Simulation summary

Task: estimate the hybrid DFT (HSE06) result for Au6Ag2Ge(010) surface (space group Cmmm, #65) (21.1 Å slab).
Answer: density of states within about 0.2 eV of the Fermi level 0.269 states/eV per atom

Task: estimate the N12 result for the (100) surface of La2Rh2Au (space group P4/mbm) (3.7 Å film).
Answer: density of states within about 0.2 eV of the Fermi level 0.695 states/eV per atom

Task: estimate the DFT-PBEsol result for TiFeCoGa (space group F-43m, #216).
Answer: density of states within about 0.2 eV of the Fermi level 0.192 states/eV per atom and mean Fermi velocity 2.331 10⁵ m/s

Task: estimate the DFT-PBEsol result for NdCoAsO(101) surface (space group P4/nmm, #129) (3.5 Å slab).
Answer: density of states within about 0.2 eV of the Fermi level 1.287 states/eV per atom and largest spin moment on one atom 2.971 μB

Q: What does DFT (r2SCAN) give for a (100)-oriented slab of Sr2RhCuO6 (thickness ~10 Å, N replacing the outermost O atoms)?
A: The density of states within about 0.2 eV of the Fermi level is 0.157 states/eV per atom, the spin polarisation near the Fermi level is -94.40 % and the largest spin moment on one atom is 1.369 μB.

Task: estimate the hybrid DFT (HSE06) result for Sc3RuPt2(10-10) surface (space group P-3m1, #164) (11.8 Å slab) (remark: doubtful).
Answer: density of states within about 0.2 eV of the Fermi level 0.386 states/eV per atom

Task: estimate the DFT-PBEsol result for the (110) surface of Ag4Cu (space group P4/nmm) (8.1 Å film) (remark: doubtful).
Answer: density of states within about 0.2 eV of the Fermi level 0.237 states/eV per atom

Task: estimate the DFT (r2SCAN) result for a (100)-oriented slab of In8Se (thickness ~11 Å, Fe replacing the outermost In atoms).
Answer: density of states within about 0.2 eV of the Fermi level 0.495 states/eV per atom, spin polarisation near the Fermi level -39.18 % and largest spin moment on one atom 3.129 μB

Q: What does DFT (r2SCAN) give for MoCo2Ni(100) surface (space group I-4m2, #119) (3.5 Å slab)?
A: The density of states within about 0.2 eV of the Fermi level is 0.945 states/eV per atom, the spin polarisation near the Fermi level is -35.81 % and the largest spin moment on one atom is 1.894 μB.

Task: estimate the HISS result for MgRuCoSi(110) surface (space group F-43m, #216) (8.2 Å slab).
Answer: density of states within about 0.2 eV of the Fermi level 0.371 states/eV per atom

Q: What does AM05 give for HfCoSi2 (space group Cmcm)?
A: The density of states within about 0.2 eV of the Fermi level is 0.398 states/eV per atom.

Q: What does DFT (r2SCAN) give for the (010) surface of Hf2Te3 (space group P21/m) (9.7 Å film)?
A: The density of states within about 0.2 eV of the Fermi level is 0.382 states/eV per atom.

Q: What does r²SCAN+D3(BJ) give for a 2D sheet of TaWS3Se (space group Cm, #8) (number of layers: 2)?
A: The density of states within about 0.2 eV of the Fermi level is 0.438 states/eV per atom.

Q: What does DFT-PBEsol give for HfTiN2 (space group I41/amd, #141)?
A: The density of states within about 0.2 eV of the Fermi level is 0.375 states/eV per atom.

Q: What does hybrid DFT (HSE06) give for the (101) surface of Ti3ZnAl2 (space group P4/mmm) (10.8 Å film)?
A: The density of states within about 0.2 eV of the Fermi level is 0.624 states/eV per atom.

Q: What does TASK give for Pt3Au(110) surface (space group Pmmm, #47) (11.4 Å slab)?
A: The density of states within about 0.2 eV of the Fermi level is 1.425 states/eV per atom.

Q: What does hybrid DFT (HSE06) give for a (100)-oriented slab of Ta3WMo2 (thickness t ≈ 9 Å (ordered-cell indices), Nb substitution at the outermost Mo sites) (remark: doubtful)?
A: The density of states within about 0.2 eV of the Fermi level is 0.693 states/eV per atom.

Q: What does hybrid DFT (HSE06) give for the (110) surface of SrCa5Mg4 (space group P4/mmm) (8.4 Å film)?
A: The density of states within about 0.2 eV of the Fermi level is 0.806 states/eV per atom.

Task: estimate the DFT (r2SCAN) result for Pd7Ag6(10-11) surface (space group R-3m, #166) (8.8 Å slab).
Answer: density of states within about 0.2 eV of the Fermi level 0.680 states/eV per atom

Q: What does HSE12s give for HfPd2Au(110) surface (space group P4/mmm, #123) (12.1 Å slab)?
A: The density of states within about 0.2 eV of the Fermi level is 0.345 states/eV per atom.

Q: What does r²SCAN+SOC give for Ca3PdGa3Ge2 (space group P-62m, #189)?
A: The density of states within about 0.2 eV of the Fermi level is 0.303 states/eV per atom.

Task: estimate the HSE12s result for the (010) surface of Nb5V (space group C2/m) (20.4 Å film).
Answer: density of states within about 0.2 eV of the Fermi level 1.188 states/eV per atom

Task: estimate the DFT (r2SCAN) result for Sc4SbTe3(100) surface (space group I4/mmm, #139) (5.8 Å slab) (remark: doubtful).
Answer: density of states within about 0.2 eV of the Fermi level 0.668 states/eV per atom

Q: What does DFT-PBEsol give for a (110) film of Ca3Pd2Au (about 7 Å thick, with Cu for the outermost Au)?
A: The density of states within about 0.2 eV of the Fermi level is 0.339 states/eV per atom.